Calculated properties

| crystal | space group | system | theory | remark | result |
|---|---|---|---|---|---|
| InGaO3 | R3c | -1.5% biaxial strain in the (0001) plane | MACE-MPA-0 (machine-learned potential) | - | strain energy Es 5.928 meV/atom; mean in-plane stress (negative in compression) -5.627 GPa |
| trigonal Hg₄Zn₄S₇Se | P3m1 | -1.5% axial strain in the [0001] direction | DFT-PBE | - | strain energy Es 1.445 meV/atom; longitudinal stress in uniaxial tension (+) or compression (−) -1.286 GPa |
| monoclinic Si₂GeSn | Cm | +1% [100] uniaxial strain, lateral dimensions fixed | MACE-MPA-0 (machine-learned potential) | - | strain energy Es 0.764 meV/atom; longitudinal stress in uniaxial tension (+) or compression (−) 1.002 GPa |
| orthorhombic Ba2SiO4 | Pnma | -1.5% biaxial strain in the (010) plane | PET-OMAD-S (machine-learned potential) | - | strain energy Es 3.347 meV/atom; mean in-plane stress (negative in compression) -2.353 GPa |
| InGa2AlO6 | R3 | +1.12% shear strain between [0001] and [11-20] | MACE-MPA-0 (machine-learned potential) | - | strain energy Es 0.295 meV/atom; shearing stress 0.811 GPa |
| tetragonal NbN | I4₁md | biaxial ε∥ = -0.75%, (001) plane | DFT-r2SCAN | - | strain energy Es 3.314 meV/atom; mean in-plane stress (negative in compression) -6.280 GPa |
| SiGe | I-4m2 | +1% uniaxial strain along [110] | Tersoff (force field) | - | strain energy Es 0.728 meV/atom; longitudinal stress in uniaxial tension (+) or compression (−) 1.086 GPa |
| monoclinic KLaC₂O₆ | Cm | biaxial ε∥ = +3%, (001) plane | PET-MAD-S 1.6 (machine-learned potential) | - | strain energy Es 5.695 meV/atom; mean in-plane stress (negative in compression) 2.203 GPa |
| cubic Cu₇Ni | Fm-3m | biaxial ε∥ = -2.4%, (001) plane | EAM (force field) | - | strain energy Es 6.761 meV/atom; mean in-plane stress (negative in compression) -4.121 GPa |
| monoclinic AlIn₂Ga₃N₆ | Cm | +1% axial strain in the [100] direction | GFN1-xTB (tight binding) | - | strain energy Es 0.507 meV/atom; longitudinal stress in uniaxial tension (+) or compression (−) 1.142 GPa |
| rhombohedral Li₂TaNbO₆ | R-3 | +2.4% [1-100] uniaxial strain, lateral dimensions fixed | MACE-MPA-0 (machine-learned potential) | - | strain energy Es 5.094 meV/atom; longitudinal stress in uniaxial tension (+) or compression (−) 6.039 GPa |
| fluorite-type NiSi₂ | - | +3% biaxial (111) strain at constant perpendicular cell length | GFN1-xTB (tight binding) | - | strain energy Es 16.56 meV/atom; mean in-plane stress (negative in compression) 5.311 GPa |
| Ni2H | R-3m | +1% uniaxial strain along [0001] | PET-OMat-S (machine-learned potential) | - | strain energy Es 0.505 meV/atom; longitudinal stress in uniaxial tension (+) or compression (−) 2.113 GPa |
| monoclinic TiGeO₄ | P2₁/c | -3% axial strain in the [100] direction | rigid-ion Morse (force field) | - | strain energy Es 9.944 meV/atom; longitudinal stress in uniaxial tension (+) or compression (−) -10.82 GPa |
| rhombohedral Hf₂TiNbN₄ | R3m | biaxial ε∥ = +1%, (0001) plane | DFT-PBEsol | doubtful | strain energy Es 3.132 meV/atom |
| TaMoN | P4/nmm | +1.6% uniaxial strain along [100], other dimensions held | PET-MAD-S 1.6 (machine-learned potential) | - | strain energy Es 4.084 meV/atom; longitudinal stress in uniaxial tension (+) or compression (−) 6.596 GPa |
| Mo₂S₃Se | - | 2D sheet, +0.5% in-plane biaxial strain | GFN1-xTB (tight binding) | - | strain energy Es 0.517 meV/atom; mean in-plane stress (σxx + σyy)/2 (negative in compression) 0.516 N/m |
| AlBiO3 | R-3 | +2.4% biaxial strain in the (0001) plane, other dimensions held | r²SCAN+D4 | - | strain energy Es 13.75 meV/atom; mean in-plane stress (negative in compression) 6.150 GPa |
| GaAlP2 | R3m | -1.2% biaxial strain in the (0001) plane | GFN1-xTB (tight binding) | - | strain energy Es 3.059 meV/atom; mean in-plane stress (negative in compression) -1.901 GPa |
| NiAs-type TiSb | - | +3% [0001] uniaxial strain, lateral dimensions fixed | PET-OMat-S (machine-learned potential) | - | strain energy Es 8.075 meV/atom; longitudinal stress in uniaxial tension (+) or compression (−) 3.829 GPa |
| LaYAl2O6 | R32 | +0.75% biaxial strain in the (10-10) plane | DFT-PBE | doubtful: the cells may differ in a second way, such as a distortion that only some of them made, so their differences needn't come from the stated change | strain energy Es 0.127 meV/atom; mean in-plane stress (negative in compression) 2.366 GPa |
| trigonal WMoAl₁₀ | P312 | +2% axial strain in the [11-20] direction | EAM (force field) | - | strain energy Es 1.240 meV/atom; longitudinal stress in uniaxial tension (+) or compression (−) 1.099 GPa |
| PtPdSe₂S₂ | - | 2D sheet, -0.8% in-plane biaxial strain | PET-MAD-S 1.6 (machine-learned potential) | - | strain energy Es 1.478 meV/atom; mean in-plane stress (σxx + σyy)/2 (negative in compression) -1.115 N/m |
| monoclinic LiZn₂O₃ | C2/c | -0.8% axial strain in the [010] direction | DFT-PBEsol | - | strain energy Es 0.171 meV/atom; longitudinal stress in uniaxial tension (+) or compression (−) -0.847 GPa |
| trigonal Al₃NPSb | P3m1 | +3% axial strain in the [11-20] direction | MACE-MPA-0 (machine-learned potential) | - | strain energy Es 2.715 meV/atom; longitudinal stress in uniaxial tension (+) or compression (−) 1.533 GPa |
| monoclinic NaLiV₂O₆ | C2/c | biaxial ε∥ = -1%, (001) plane | DFT-PBEsol | - | strain energy Es 0.765 meV/atom; mean in-plane stress (negative in compression) -0.607 GPa |
| tetragonal Li₂CdSiTe₄ | I-4 | [100], [001] shear strain component = +4.5% | DFT-HSE06 | doubtful: it includes the strain energy of another functional's geometry | strain energy Es 3.411 meV/atom |
| W₂Se₃Te | - | 2D sheet, uniaxially strained in-plane by +1.5%, normal to a shortest lattice vector | PET-OMat-S (machine-learned potential) | - | strain energy Es 2.163 meV/atom; σ2D (uniaxial, tensile positive) 1.408 N/m |
| cubic BaTaO₃ | Pm-3m | biaxial ε∥ = -3%, (001) plane | PET-OMat-S (machine-learned potential) | - | strain energy Es 32.68 meV/atom; mean in-plane stress (negative in compression) -13.34 GPa |
| cubic MnGa₄ | Im-3m | -3% axial strain in the [111] direction | SevenNet-0 (machine-learned potential) | - | strain energy Es 4.511 meV/atom; longitudinal stress in uniaxial tension (+) or compression (−) -2.858 GPa |
| β-Si₃N₄ | P6₃/m | +1.5% [0001] uniaxial strain, lateral dimensions fixed | DFT-PBEsol | doubtful | strain energy Es 3.708 meV/atom |
| monoclinic SnSi₂O₆ | C2 | -0.5% axial strain in the [100] direction | DFT-PBE | - | strain energy Es 0.095 meV/atom; longitudinal stress in uniaxial tension (+) or compression (−) -0.219 GPa |